formula  system  functional  remark  O K-edge peak absorption cross section (single peak) [Mb]
amorphous InGaZnO4 of low density (5.24 g/cm³)  mean spectrum of 32 random O atoms, defect-free, 1 eV broadening, energy scale calibrated to ZnO's measured peak  LAK with a full core hole on r²SCAN geometries  not checked against measurements; a learned potential made the glass  0.92